Computed values

| Formula | Space group | System | Functional | Remark | Result |
|---|---|---|---|---|---|
| Te adatom on a freestanding 2H-MoTe2 monolayer | - | - | HSE | not checked against measurements | binding energy of the free neutral atom to the sheet (positive if bound) 1.06 eV |
| Ni_4 cluster on 1L-MoS2 | - | most stable cluster geometry obtained, surface reaction not included | rev-vdW-DF2 | the same calculation in r2SCAN+rVV10 missed its lab check; the program warned about an electronic state | cluster binding energy per atom with respect to atoms in vacuum (> 0 if bound) 3.52 eV |
| gas-phase reaction Al(CH3CH(CH3)O)(CH3)2 + Si(NH2)4 → Al(NHSi(NH2)3)(CH3CH(CH3)O)(CH3) + CH4 | - | second reactant: a molecular model of an amino group; surface modeled: silicon nitride | r2SCAN-D4//ωB97X-D3(BJ) | not checked against measurements | activation enthalpy at 298 K relative to the separated reactants on the singlet surface -10.2 kJ/mol |
| T-phase (P42/nmc) Hf0.5Zr0.5O2 (101) film with 2 layers of metal ions and vacuum on both sides | - | orientation referred to a 3.6 Å × 3.6 Å × 5.2 Å cell, cation planes alternately Hf and Zr, 4 surface O per 45 Å² on each face replaced with 2 F apiece | r2SCAN+rVV10 | not checked against measurements; the film left that phase as it relaxed, and what it became depends on the search; the phase may yet survive in DFT | mean interplanar spacing of cation planes 1 and 2 over both film surfaces, indexed from each surface inwards 3.368 Å |
| anatase titanium dioxide | - | substitutional Al impurity at the Ti site, ground-state configuration in each charge state | r²SCAN | not checked against measurements | lowest principal value of the elastic dipole tensor for q = -1, EF = E_VBM (positive = expansive) -5.7 eV; second-largest principal value of the elastic dipole tensor Pij at q = -1 with the Fermi level at the valence band edge (positive sign for expansion) -3.5 eV; P_max(q = -1, EF = E_VBM), largest eigenvalue of the elastic dipole tensor (positive = expansion) -3.5 eV |
| a-GaZnO (Ga:Zn = 1:1) | - | O atom (bonded to 2 Ga and 1 Zn; to 1 Ga and 2 Zn without the defect; 1.90 Å from the defect) at an O vacancy holding two H (charge 0; as two H on metals; the missing O was bonded to 2 Ga and 1 Zn; nearest metals Ga at 1.8 Å, Zn at 1.9 Å, Ga at 2.2 Å, Zn at 3.2 Å and Ga at 3.2 Å) | r²SCAN | not checked against measurements; a learned potential made the glass; with the core hole its sign may differ | O 1s BE shift (initial state only) vs. mean O BE of the defect-free film -0.48 eV; O 1s binding energy shift without final-state effects, relative to the same atom in the absence of the defect 0.30 eV |
| titanium monosilicide | #62 | - | RPBE on rescaled r2SCAN geometries | not checked against measurements | bulk Sharvin conductance per unit area in the [010] direction at 300 K 0.252 ×10¹⁵ S/m² |
| wurtzite GaN with Be on 8.33% of the cation sites and Zr on 8.33% of the cation sites | - | stress-free, one quasi-random Ga40Be4Zr4N48 cell | r²SCAN | not checked against measurements | kt^2 2.4 % |